First-principles data

compound & symmetry & system & method & perpendicular strain ε⊥ along the (0001) normal [%] \\
\hline
WMoSi₂C₄ & P3m1, No. 156 & biaxially strained by +1% in the (0001) plane & DFT (PBEsol) & -0.615 \\